Calculated properties

PET-OMat-S (machine-learned potential) predicts that ZrHfCu in P4/mmm has an elastic-constant Debye temperature T_D of 278.1 K. PBEsol gives Bi2S2Te in Immm an elastic-constant Debye temperature T_D of 146.8 K. r²SCAN predicts that Cu2HgSiSeS2Te in Cm has an elastic-constant Debye temperature T_D of 242.3 K. r²SCAN predicts that TiNi2Zn in P4/mmm has an elastic-constant Debye temperature T_D of 390.5 K. PBEsol gives CdZn5S5Se in P3m1 an elastic-constant Debye temperature T_D of 305.0 K. r²SCAN gives Ca2IrBiO6 in R-3 an elastic-constant Debye temperature T_D of 374.7 K. r²SCAN gives Li7Sn in P-1 (using the Li7Al cell parameters) an elastic-constant Debye temperature T_D of 290.0 K. PBEsol gives Ta2Ge in I4/mmm (using the Ta2Sn cell parameters) an elastic-constant Debye temperature T_D of 284.3 K. PBEsol gives K2PdF3Cl in Amm2 an elastic-constant Debye temperature T_D of 223.7 K. PET-OMat-S (machine-learned potential) predicts that GdRhGa in C2/m has an elastic-constant Debye temperature T_D of 215.9 K. r²SCAN predicts that Hf5C4P in Immm has an elastic-constant Debye temperature T_D of 517.8 K. PBEsol gives Sr2CaIrS6 in P2_1/c an elastic-constant Debye temperature T_D of 273.8 K. r²SCAN gives SnSiO4 in Cmmm an elastic-constant Debye temperature T_D of 753.4 K. HISS+SOC gives InAsS4 in I-4 an elastic-constant Debye temperature T_D of 203.9 K. PBEsol predicts that RhAu4 in Immm has an elastic-constant Debye temperature T_D of 198.8 K. LDA predicts that carbon monoxide in Fm-3m has an elastic-constant Debye temperature T_D of 1014 K. As measured, CO (α, Pa-3) has a Debye temperature of 103.3 K (calorimetric, low-temperature limit). r²SCAN gives Rh4CoNiAl6 in C2/m an elastic-constant Debye temperature T_D of 484.1 K. r²SCAN gives Rb2NaZnF6 in I4/mmm (on the lattice of K2NaZnF6) an elastic-constant Debye temperature T_D of 351.8 K. PBEsol gives NbRuCoTi in F-43m (remark: not the ground state) an elastic-constant Debye temperature T_D of 376.2 K. r²SCAN gives Cd2CoC10N4O8H14Cl4 in P-1 an elastic-constant Debye temperature T_D of 269.0 K. r²SCAN gives BaCaPb in P4/nmm an elastic-constant Debye temperature T_D of 168.6 K. r²SCAN gives BaYO6I in P312 an elastic-constant Debye temperature T_D of 334.8 K. vdW-DF-cx predicts that Rb4HgP2 in R-3m has an elastic-constant Debye temperature T_D of 136.8 K. MACE-MPA-0 (machine-learned potential) predicts that Ga2Al4N3As3 in Cm (remark: doubtful: it relaxed to a cell whose proportions differ from the given one's by over 8%) has an elastic-constant Debye temperature T_D of 374.6 K.